Calculated properties

[HSE06] fluorite O2Zr: calculated band gap = 4.99 eV [observed: band gap 5.8 eV (cubic fluorite, indirect)]
[r²SCAN] Ba2CdF6 (I4/mmm, No. 139), same cell size and shape as Ba2CoF6: calculated band gap = 4.61 eV
[HSE06] GaInLa3Pt3Sn (Pm, No. 6): calculated band gap = 0.00 eV
[DD-PBE0] CCuN (R3m, No. 160): calculated band gap = 4.09 eV
[GGA-PBEsol] AlHf2N5TiW (Imm2, No. 44), uniaxially strained by +1% along [010]: calculated band gap = 0.00 eV
[HSE06] GeSe5Sn4 (I4, No. 79): calculated band gap = 0.65 eV
[HSEsol] Ir7Pb (Fm-3m, No. 225): calculated band gap = 0.00 eV
[HSEsol] CrLiS2 (C2/m, No. 12), under 6 GPa pressure (remark: doubtful: the k-points may have missed a band edge, or a crossing of bands): calculated band gap = 2.06 eV
[vdW-DF-C09] CuIr3Ni2 (P4mm, No. 99): calculated band gap = 0.00 eV
[HSE06] Hg4Pb4S3Se2Te3 (Pm, No. 6): calculated band gap = 0.00 eV
[r2SCAN+D3(BJ)] GeS4Se4Sn3 (P2/m, No. 10): calculated band gap = 0.80 eV
[HSE06] AlMg2Pd (P4/mmm, No. 123), uniaxially strained by -2.4% along [100]: calculated band gap = 0.00 eV